Calculations on HCO adsorbed on Rh(211) precovered with 1.7 acac per nm² (1.78 nm² cell, acac: acetylacetonate) with rev-vdW-DF2 (remark: this method missed its lab check on clean surfaces) yield a formation energy referenced to gas-phase CH4, H2O and H2 of 0.99 eV. With RPBE//rev-vdW-DF2, we obtain for atomic H adsorbed on Ir(211) precovered with 3.7 B per nm² (1.09 nm² cell) (remark: the same calculation in rev-vdW-DF2 missed its lab check on clean surfaces) a H2(g)-referenced formation energy of -0.58 eV and an adsorption energy difference from the bare surface (positive if weaker) of 0.06 eV.